Calculated properties

1. VAl4O7 (Cmcm, no. 63), neutral Al monovacancy (v_Al) (site 2 of 2), 48 atoms per supercell, pure elements as reference: PBEsol defect formation energy 2.8 eV
2. ErNi4Cd (F-43m, no. 216): PBEsol+U electronic density of states near the Fermi level (within about 0.4 eV) 1.455 states/eV per atom, near-E_F spin polarization -46.74 %, largest atomic spin magnetic moment 2.717 μ_B
3. GaAl2N3 (P31m), (10-10) surface, 4.7 Å film: HSE06 ionization potential 6.1 eV
4. Ca3YIn12 (P4/mmm, no. 123): r2SCAN lattice constant a 4.675 Å, lattice parameter c 18.58 Å
5. Pd4Ag (C2/m, no. 12): PBEsol (remark: doubtful: it relaxed to a cell whose proportions differ from the given one's by over 8%) electronic density of states near the Fermi level (within about 0.4 eV) 1.424 states/eV per atom
6. (11-20) GdGa2 surface (P6/mmm, no. 191), film thickness 8.4 Å: HSE12s work function 4.3 eV
7. Cr3Si-type Nb3Al: rVV10 electronic density of states near the Fermi level (within about 0.4 eV) 1.300 states/eV per atom
8. (110) HfZr2C3 surface (I4/mmm, no. 139), film thickness 9.3 Å: r2SCAN average nearest-neighbour interatomic distance 2.289 Å, film thickness t from the outermost nuclear positions 7.003 Å, shortest interatomic distance 2.224 Å
9. Ba2Cu2SSe2 (P-1, no. 2): HSE06 theoretical energy band gap 2.1 eV
10. InGa2AlP4 (I-4, no. 82), Al-site Sn (Sn_Al), 1 of 5 replaced: HSE06 (remark: doubtful: it includes the strain energy of another functional's geometry) substitution energy 2.7 eV
11. Sr3Ag8In3 (C2/m, no. 12), neutral In monovacancy (V_In) (next to 4 Ag and 4 In), 28 atoms per supercell: r2SCAN electronic density of states near the Fermi level (within about 0.4 eV) 0.428 states/eV per atom
12. Ag5Cu3 (P4/mmm), Li substituting for Ag (site 2 of 3), 1 in 20: PBEsol substitution energy -0.4 eV
13. (001) Mn3P surface (Cmcm, no. 63), film thickness 8.6 Å: r2SCAN+rVV10 (remark: not the ground state) total magnetic moment per atom 2.6 μB/atom
14. wolframite-type ScTaO4, O-site C (C_O) (next to 2 Sc and 1 Ta), 1 of 16 replaced: PBEsol total magnetization of the cell 2 μ_B, largest atomic spin magnetic moment 0.999 μ_B
15. Ti4FeCoIn2 (P-1): vdW-DF-C09 (remark: doubtful: it includes the strain energy of another functional's geometry) ΔE_mix vs. C2/m Ti2CoIn and C2/m Ti2FeIn 2.967 meV atom⁻¹
16. (100) Hf2CoAu surface (P2_1/m, no. 11), film thickness 10.0 Å: HSE06 theoretical energy band gap 0.0 eV